Calculated properties

[HSE06] Ta4TiW5 (110) (#123), 9.0 Å film: electron work function = 4.96 eV
[r2SCAN] La2Mg (100) (#63), 3.8 Å film: electron work function = 2.88 eV
[r²SCAN+rVV10] CoSiV (11-20) (#166), 7.5 Å film (remark: doubtful): electron work function = 4.60 eV
[PBEsol] Co2Pt (100) (#62), 7.7 Å film: electron work function = 4.74 eV
[r2SCAN] BaPRuZn (100) (#129), 4.0 Å film: electron work function = 3.27 eV
[HSE06] Ga4Rh (001) (#114), 13.0 Å film: electron work function = 4.52 eV
[PBEsol] AgCu2Pt (100) (#139), 4.0 Å film: electron work function = 4.79 eV
[v2-sregTM] GeNb3Si2Ti3, (10-10) film, about 12 Å thick (on the ordered crystal's own axes): electron work function = 4.31 eV
[HISS] Ca3GaIn, (001) film, about 8 Å thick ({110} on the underlying tetragonal axes), with Y for the outermost Ca: electron work function = 3.52 eV
[PBEsol] Mg5TiIr6 (Immm), (001) surface, 13.0 Å film: electron work function = 4.15 eV
[PBEsol] Cu2Pt (101) (#141), 10.9 Å film: electron work function = 5.10 eV
[PBEsol] Mg8In3 (C2/m), (100) surface, 9.6 Å film: electron work function = 3.71 eV
[LDA] Co3Fe2 (0001) (#166), 12.1 Å film: electron work function = 4.69 eV
[PBEsol] Pt2Ni3 (I4/mmm), (110) surface, 3.8 Å film: electron work function = 5.51 eV
[HSE06] CrRu3 (Imm2), (100) surface, 4.0 Å film: electron work function = 4.27 eV
[r2SCAN] Mn3Sb2 (10-11) (#166), 9.0 Å film (remark: doubtful): electron work function = 4.34 eV